{"formula": "(2×1) Si(100) with H on every dimer atom, one each", "case": "etch step (*Ge)2(*SiH)SiH + H2O2(g) → (*Ge)2SiH(OH) + *SiH(OH) (H2O2 breaking the Si-Si dimer bond; Ge in place of two of the site's Si neighbours), surface unit cell of 1.18 nm²", "xc": "rev-vdW-DF2//r2SCAN+rVV10", "remark": "not checked against measurements; other bonds change too", "reaction energy (from the separated reactants to the product) [eV]": -4.77}
{"formula": "bond scission of adsorbed CH3CHC(O)CHCCHC that gives CH2CHC(O)CHCCHC* and H* on ruthenium (0001)", "xc": "rev-vdW-DF2", "remark": "not checked against measurements", "reaction energy (each species adsorbed separately) [eV]": -0.52}
{"formula": "the reaction C2H5* → CH3* + CH2* on N/Ti-terminated TiN(100)", "xc": "optB88-vdW//rev-vdW-DF2", "remark": "not checked against measurements", "reaction energy (each species adsorbed separately) [eV]": 1.30}
{"formula": "amorphous SiO2 with 4.1 Si-CH3 per nm²", "case": "reaction aniline → NHPh* + H* (by N-H scission, opening one of the surface's Si-O bonds), 1.45 nm² cell", "xc": "ωB97M-V//r2SCAN+rVV10", "remark": "not checked against measurements; may include the release of crowding strain; one patch of a glass that a learned potential made; the slab may have a lower form", "reaction energy (from the separated reactants to the adsorbed products) [eV]": -0.50}
{"formula": "surface reaction MoO2Cl2(ads) + SiI3(ads) → MoO2Cl(ads) + SiClI3(ads) on Si-terminated tetragonal MoSi2(112)", "xc": "r2SCAN+rVV10//rev-vdW-DF2", "remark": "this method puts whole depositions too far uphill; the surface itself rearranges; an adsorbate has partly split", "reaction energy (each species adsorbed separately) [eV]": -0.70}
{"formula": "the reaction (EtCp)* + O* → cyclo[C(CHCH3)CHCHCHCH]* + OH* on Co(0001)", "xc": "RPBE//rev-vdW-DF2", "remark": "not checked against measurements", "reaction energy (each species adsorbed separately) [eV]": 0.39}
{"formula": "adsorbate reaction H2* + O* ⟶ OH* + H* on the (321) surface of molybdenum", "xc": "optB88-vdW//rev-vdW-DF2", "remark": "not checked against measurements", "reaction energy (each species adsorbed separately) [eV]": -0.32}
{"formula": "clean (110) surface of tungsten", "case": "reaction [C2H5S]* + Mo(CO)6 → [C2H5S]Mo(CO)5* + CO at a full inhibitor layer of ethanethiol (bound by EtSH → C2H5S* + ½ H2; 6.1 per nm²), less one molecule per cell,, 1.48 nm² surface unit cell", "xc": "rev-vdW-DF2//r2SCAN+rVV10", "remark": "not checked against measurements; other bonds change too", "reaction energy (from the separated reactants to the adsorbed products) [eV]": 0.17, "reaction energy (from the separated reactants to the separated products) [eV]": 0.18}